Computed values

With r2SCAN+rVV10, we obtain for BaI3Tl (space group R-3) an average atomic basin volume of thallium from Bader analysis of 34.4 Å3, an average atomic basin volume of barium from Bader analysis of 30.1 Å3 and an average atomic basin volume of iodine from Bader analysis of 57.1 Å3.
With r2SCAN+rVV10, we obtain for MnRb2SSe2 (space group P-1) an average atomic basin volume of rubidium from Bader analysis of 28.8 Å3, an average atomic basin volume of manganese from Bader analysis of 12.0 Å3, an average atomic basin volume of selenium from Bader analysis of 42.4 Å3 and an average atomic basin volume of sulfur from Bader analysis of 33.2 Å3.
Calculations on AsP2Sc3 (space group Pnma) with r²SCAN yield an average atomic basin volume of scandium from Bader analysis of 10.7 Å3, an average atomic basin volume of arsenic from Bader analysis of 28.7 Å3 and an average atomic basin volume of phosphorus from Bader analysis of 27.7 Å3.
With r²SCAN, we obtain for Y2ScZn3 (space group P-3m1) an average atomic basin volume of yttrium from Bader analysis of 17.0 Å3, an average atomic basin volume of scandium from Bader analysis of 13.4 Å3 and an average atomic basin volume of zinc from Bader analysis of 26.8 Å3.
Calculations on CuPd2Zn5 (space group I4/mmm) with r²SCAN yield an average atomic basin volume of palladium from Bader analysis of 16.9 Å3, an average atomic basin volume of copper from Bader analysis of 13.3 Å3 and an average atomic basin volume of zinc from Bader analysis of 12.3 Å3.
Calculations on PtRhSb2 (space group P-3m1) with r²SCAN yield an average atomic basin volume of rhodium from Bader analysis of 17.8 Å3, an average atomic basin volume of platinum from Bader analysis of 21.1 Å3 and an average atomic basin volume of antimony from Bader analysis of 20.4 Å3.
Calculations on Al6Au2Ba2Ge3 (space group I4mm) with r²SCAN yield an average atomic basin volume of barium from Bader analysis of 26.8 Å3, an average atomic basin volume of gold from Bader analysis of 36.0 Å3, an average atomic basin volume of aluminum from Bader analysis of 9.5 Å3 and an average atomic basin volume of germanium from Bader analysis of 34.7 Å3.
Calculations on Ag2SnY (space group Pmmn) with r²SCAN yield an average atomic basin volume of yttrium from Bader analysis of 16.8 Å3, an average atomic basin volume of silver from Bader analysis of 22.4 Å3 and an average atomic basin volume of tin from Bader analysis of 26.9 Å3.
With r2SCAN+U, we obtain for F6In3V (space group Pnnm) an average atomic basin volume of indium from Bader analysis of 28.7 Å3, an average atomic basin volume of vanadium from Bader analysis of 7.8 Å3 and an average atomic basin volume of fluorine from Bader analysis of 14.8 Å3.
Calculations on Al5MgNi6 (space group Immm) with r²SCAN yield an average atomic basin volume of magnesium from Bader analysis of 4.8 Å3, an average atomic basin volume of nickel from Bader analysis of 18.0 Å3 and an average atomic basin volume of aluminum from Bader analysis of 6.3 Å3.
Calculations on C18H14F2N2Si (space group P-1) with r2SCAN+rVV10 yield an average atomic basin volume of nitrogen from Bader analysis of 12.9 Å3, an average atomic basin volume of hydrogen from Bader analysis of 6.5 Å3, an average atomic basin volume of silicon from Bader analysis of 3.5 Å3, an average atomic basin volume of carbon from Bader analysis of 11.7 Å3 and an average atomic basin volume of fluorine from Bader analysis of 16.3 Å3.
Calculations on MnNi7 (space group Fm-3m) with r²SCAN yield an average atomic basin volume of manganese from Bader analysis of 9.8 Å3 and an average atomic basin volume of nickel from Bader analysis of 11.0 Å3.